First-principles data

At the r²SCANh level, AlSb3O8 (space group C2, #5) shows a magnetic moment of 0.00 μB/atom.